According to rev-vdW-DF2, As3 Se2 Te1 [P-3m1] has a ρ_calc of 5.82 g/cm3, an energy above the convex hull of competing phases of 9 meV atom⁻¹ and a DOS at EF of 0.04 per eV per atom. At the r2SCAN level, ZrMoSi [Pnma] shows a ρ_calc of 7.07 g/cm3, an energy above the convex hull of competing phases of -61 meV atom⁻¹, a cohesive energy per atom of 6.08 eV per atom and a DOS at EF of 0.41 per eV per atom. At the r²SCAN+rVV10 level, the Y-Re-Al compound Y2ReAl3 [P6_3/mmc] shows a ρ_calc of 6.36 g/cm3, an energy above the convex hull of competing phases of -2 meV atom⁻¹, a cohesive energy per atom of 5.15 eV per atom and a DOS at EF of 0.39 per eV per atom. At the r2SCAN level, LaPd12 [I4/mmm] shows a ρ_calc of 10.91 g/cm3, an energy above the convex hull of competing phases of 27 meV atom⁻¹, a cohesive energy per atom of 4.33 eV per atom and a DOS at EF of 1.31 per eV per atom. At the r²SCAN+rVV10 level, rock-salt YO shows a ρ_calc of 6.37 g/cm3, a cohesive energy per atom of 6.67 eV per atom and a DOS at EF of 0.384 per eV per atom. At the r²SCAN+rVV10 level, PrAuSb2 [P4/nmm] shows a ρ_calc of 9.47 g/cm3, an energy above the convex hull of competing phases of 33 meV atom⁻¹ and a DOS at EF of 0.30 per eV per atom. At the rev-vdW-DF2 level, Bi1 Ge1 Te3 [P-31m] shows a ρ_calc of 6.50 g/cm3 and an energy above the convex hull of competing phases of 14 meV atom⁻¹. According to r²SCAN+rVV10, the Eu-Tl compound EuTl3 [P6_3/mmc] has a ρ_calc of 11.44 g/cm3, an energy above the convex hull of competing phases of 9 meV atom⁻¹, a cohesive energy per atom of 2.72 eV per atom and a DOS at EF of 0.66 per eV per atom. According to r²SCAN+rVV10, Y6Cu2Ag [Immm] has a ρ_calc of 5.56 g/cm3, an energy above the convex hull of competing phases of 28 meV atom⁻¹, a cohesive energy per atom of 4.31 eV per atom and a DOS at EF of 0.97 per eV per atom. According to r2SCAN, BaAg [Pnma] has a ρ_calc of 5.63 g/cm3, an energy above the convex hull of competing phases of -21 meV atom⁻¹, a cohesive energy per atom of 2.72 eV per atom and a DOS at EF of 0.66 per eV per atom. Experimentally, it has a density of 5.68 g/cm³ (FeB type, X-ray diffraction). At the r²SCAN+rVV10 level, bismuth indium sulfide (Bi3InS6) [P2_1/m] shows a ρ_calc of 6.17 g/cm3, an energy above the convex hull of competing phases of 24 meV atom⁻¹ and a cohesive energy per atom of 3.39 eV per atom. According to r2SCAN, titanium oxide (Ti8O13) [P-1] has a ρ_calc of 4.36 g/cm3, an energy above the convex hull of competing phases of 16 meV atom⁻¹ and a cohesive energy per atom of 6.74 eV per atom. At the r²SCAN+rVV10 level, the Ti-Sn compound Ti7Sn4 [C2/m] shows a ρ_calc of 6.46 g/cm3, an energy above the convex hull of competing phases of 25 meV atom⁻¹, a cohesive energy per atom of 4.79 eV per atom and a DOS at EF of 0.63 per eV per atom. According to r²SCAN+rVV10, rubidium gold iodide (Rb3Au3I8) [C2/c] has a ρ_calc of 5.72 g/cm3, an energy above the convex hull of competing phases of 7 meV atom⁻¹ and a cohesive energy per atom of 2.62 eV per atom. According to r2SCAN, molybdenum platinum phosphide (Mo2PtP) [C2/m] has a ρ_calc of 11.96 g/cm3, an energy above the convex hull of competing phases of 193 meV atom⁻¹, a cohesive energy per atom of 5.42 eV per atom and a DOS at EF of 0.62 per eV per atom. According to r2SCAN, Sr5O4 [I4/m] has a ρ_calc of 4.60 g/cm3, an energy above the convex hull of competing phases of 94 meV atom⁻¹ and a cohesive energy per atom of 4.81 eV per atom. According to r2SCAN, Sc5Hf5Si6 [Amm2] has a ρ_calc of 7.02 g/cm3, an energy above the convex hull of competing phases of 52 meV atom⁻¹, a cohesive energy per atom of 5.76 eV per atom and a DOS at EF of 0.72 per eV per atom. According to r2SCAN, Ca2 Cl1 Nb1 O4 [Pbcm] has a ρ_calc of 3.41 g/cm3, an energy above the convex hull of competing phases of 58 meV atom⁻¹ and a cohesive energy per atom of 5.98 eV per atom. According to r²SCAN+D4, 1T-PtS2 [P-3m1] has a ρ_calc of 7.58 g/cm3 and an energy above the convex hull of competing phases of -87 meV atom⁻¹. Experiment gives it a density of 7.83 g/cm³. At the r2SCAN level, iron cobalt germanide (Fe7Co24Ge) [Pm-3m] shows a ρ_calc of 8.78 g/cm3, an energy above the convex hull of competing phases of 105 meV atom⁻¹, a cohesive energy per atom of 4.69 eV per atom and a DOS at EF of 0.49 per eV per atom. According to r2SCAN, B1 N2 Ti4 [P-1] has a ρ_calc of 4.91 g/cm3, an energy above the convex hull of competing phases of 58 meV atom⁻¹, a cohesive energy per atom of 6.33 eV per atom and a DOS at EF of 0.41 per eV per atom. At the r2SCAN level, Cd1 Cu2 S2 Se2 Si1 [C2] shows a ρ_calc of 4.93 g/cm3, an energy above the convex hull of competing phases of 12 meV atom⁻¹ and a cohesive energy per atom of 3.61 eV per atom. According to r2SCAN, Ag2 Cu1 P1 Se4 [P1] (nonmagnetic calculation) has a ρ_calc of 5.70 g/cm3 and a cohesive energy per atom of 3.06 eV per atom. According to r2SCAN, Ag2 Ba1 Ge1 S4 [I-42m] has a ρ_calc of 4.85 g/cm3, an energy above the convex hull of competing phases of -33 meV atom⁻¹ and a cohesive energy per atom of 3.85 eV per atom. Measurements on Ag2 Ba1 Ge1 S4 (I-42m) find a density of 4.898 g/cm³ (tetragonal, calculated from X-ray cell).